Computed values

- GaO(010) surface [Immm], 4.0 Å film: HISS (remark: doubtful: it includes the strain energy of another functional's geometry) E_surf 0.44 J/m2
- HfNbRh6 [P4/mmm], neutral antisite Nb on the Rh sublattice (site 2 of 2), 32-atom cell, from the pure elements: BEEF-vdW (remark: doubtful: it includes the strain energy of another functional's geometry) E_f 1.06 eV
- LaCe3Pt16In4 [P-43m]: DFT-PBEsol atomic volume 18.2 Å^3/atom
- IrNiO4(001) surface [P2/c], 7.5 Å film: DFT-r2SCAN near-Fermi-level density of states (DOS, window half-width ≈ 0.2 eV) 0.428 states/eV per atom, spin polarisation near the Fermi level 22.00 %, maximum site-projected spin moment 1.371 μ_B